First-principles data

Compound  Space group  Case  Method  Remark  Change in rigid work of separation per Hf atom relative to the pure crystal [eV]  Peak cohesive stress in unrelaxed cleavage, approximated by the stress at r2SCAN's peak-stress opening [GPa]  Relative shift of the maximum traction from the pure-crystal value, estimated at the opening of maximum traction in r2SCAN [%]
Ru  P6₃/mmc  cleavage fracture on a (0001) plane decorated with Hf_Ru substitutional defects, 3.95 Hf atoms/nm² (1 per 4 primitive surface cells), charge-neutral supercell, cleaved between atomic layers 2.13 Å apart  r²SCAN+rVV10 on r²SCAN geometries  not checked against measurements  -0.56  38.8  -7.5